Simulation summary

Sr₂Ni₃Sb₄ [P-4m2, No. 115] | GGA-PBEsol | average DOS within approximately ±0.2 eV of the Fermi level 0.477 states/eV per atom
CaCuFeGe₂ [I-4m2, No. 119], -2.4% biaxial strain parallel to (001) | r²SCAN (remark: not the ground state) | average DOS within approximately ±0.2 eV of the Fermi level 0.512 states/eV per atom | spin polarisation of the electronic states near the Fermi level -31.06 % | maximum atom-resolved spin moment 2.822 μ_B
TaC [P6₃/mmc, No. 194] | r²SCAN | average DOS within approximately ±0.2 eV of the Fermi level 0.406 states/eV per atom | mean Fermi velocity ⟨vF⟩ 6.571 10⁵ m/s
CSe₂ [P-3m1, No. 164] | vdW-DF-C09 | average DOS within approximately ±0.2 eV of the Fermi level 0.568 states/eV per atom | mean Fermi velocity ⟨vF⟩ 6.068 10⁵ m/s
Ca₂MoO₄ [I4/mmm, No. 139] | WC | average DOS within approximately ±0.2 eV of the Fermi level 0.374 states/eV per atom
V₅S₄ [I4/m, No. 87], +2.4% biaxial strain parallel to (100) | GGA-PBEsol | average DOS within approximately ±0.2 eV of the Fermi level 0.649 states/eV per atom | strain energy 10.64 meV atom⁻¹ | mean in-plane stress σ∥ (positive = tensile) 5.256 GPa
HfRuGe [P-6m2, No. 187] | GGA-PBEsol | average DOS within approximately ±0.2 eV of the Fermi level 0.659 states/eV per atom | mean Fermi velocity ⟨vF⟩ 4.595 10⁵ m/s | Voigt–Reuss–Hill shear modulus 55.50 GPa | Young's modulus E in the Hill approximation 151.7 GPa | elastic stiffness c11 313.6 GPa | elastic stiffness c12 231.3 GPa
MnNi₃Co₃Pt [P4mm, No. 99] | r²SCAN | average DOS within approximately ±0.2 eV of the Fermi level 0.653 states/eV per atom | spin polarisation of the electronic states near the Fermi level -51.31 % | maximum atom-resolved spin moment 3.743 μ_B
CrMnAs [P4/nmm] | revTPSS (remark: doubtful) | average DOS within approximately ±0.2 eV of the Fermi level 0.705 states/eV per atom | spin polarisation of the electronic states near the Fermi level 3.34 % | maximum atom-resolved spin moment 3.197 μ_B; vs expt.: CrMnAs (Cu2Sb type, P4/nmm): ordered moment 3.14 μB (for Mn, M(II) site, mainly Mn)
Y₄InS₃ [I4/mmm, No. 139] | HSEsol | average DOS within approximately ±0.2 eV of the Fermi level 0.222 states/eV per atom | Voigt–Reuss–Hill shear modulus 52.32 GPa | Young's modulus E in the Hill approximation 130.1 GPa | elastic stiffness c11 204.3 GPa | elastic stiffness c12 24.91 GPa | elastic stiffness c13 22.15 GPa
HfVSeTe3 [Pm] | HSE06 | average DOS within approximately ±0.2 eV of the Fermi level 0.279 states/eV per atom | spin polarisation of the electronic states near the Fermi level 34.71 % | maximum atom-resolved spin moment 1.887 μ_B
HgGeH₆ [Fm-3m, No. 225] | LDA | average DOS within approximately ±0.2 eV of the Fermi level 0.124 states/eV per atom
MgCd₃Ga₅ [Fmm2, No. 42], shear strain of +2.4% between the [100] and [001] directions | vdW-DF-cx | average DOS within approximately ±0.2 eV of the Fermi level 0.362 states/eV per atom
ZrNiGe₄ [P4/mmm, No. 123] | AM05 | average DOS within approximately ±0.2 eV of the Fermi level 0.448 states/eV per atom
NbMoAlC [P-3m1, No. 164] | r2SCAN+SOC | average DOS within approximately ±0.2 eV of the Fermi level 0.368 states/eV per atom
IrPtAg₂Al₄ [P4mm, No. 99], uniaxial strain ∥ [100]: +3%, transverse dimensions constant | HSE06 | average DOS within approximately ±0.2 eV of the Fermi level 0.245 states/eV per atom | strain energy 8.504 meV atom⁻¹ | uniaxial stress σ (positive in tension) 5.402 GPa